Compound, Symmetry, System, Method, Remark, Common logarithm of the diffusion constant in m² s⁻¹ at 100 °C, Common logarithm of the diffusion constant in m² s⁻¹ at 400 °C, Common logarithm of the diffusion constant in m² s⁻¹ at 800 °C, Diffusion activation energy Q (from the slope of the Arrhenius plot at 400 °C) [eV], log₁₀ of the diffusivity prefactor in m²/s at 400 °C
cubic rhodium aluminide, Pm-3m, diffusion of interstitial sulfur, r2SCAN+rVV10 + harmonic transition-state theory on rescaled r2SCAN geometries and vibrations, "not checked against measurements; the small cell strains the interstitial, raising its energy; the small cell strains the saddle, raising its energy; most of the impurity would be trapped at vacancies, so a measured diffusivity would be lower", -15.1, -11.5, -9.8, 0.61, -6.9
trigonal ditantalum nitride, P-31m, "diffusion of interstitial argon, in the fastest direction, within the (001) plane", r2SCAN + harmonic transition-state theory, "not checked against measurements; the lowest interstitial has a host atom off its site, which may take a high barrier to reach; in the undisturbed crystal it would dissolve less, bind to vacancies more strongly and perhaps move faster; the small cell strains the saddle, raising its energy; most of the impurity would be trapped at vacancies, so a measured diffusivity would be lower", -20.6, -14.6, -11.8, 0.99, -7.2